DFT results

r²SCAN predicts that orthorhombic Rb<sub>2</sub>CuAuI<sub>4</sub>Br<sub>2</sub> [No. 69] (remark: doubtful: the cell and its end members may not have kept one structure) has a Rb<sub>2</sub>CuAuI<sub>6</sub>–Rb<sub>2</sub>CuAuBr<sub>6</sub> mixing energy (I4/mmm endmembers as reference) of 14.91 meV atom⁻¹. PBEsol predicts that Rb2CuAuIBr5 [Fmm2] (remark: doubtful: the cell and its end members may not have kept one structure) has a Rb<sub>2</sub>CuAuI<sub>6</sub>–Rb<sub>2</sub>CuAuBr<sub>6</sub> mixing energy (I4/mmm endmembers as reference) of -2.475 meV atom⁻¹.